Calculated properties

Compound & Symmetry & Case & Theory & Result \\
\hline
CaIrS2O & Cmcm, No. 63 & under 10 GPa pressure & r2SCAN & calculated Eg 0.00 eV \\
TaAl & C2/m, No. 12 & - & PBE & atomic volume 17.0 Å3/atom \\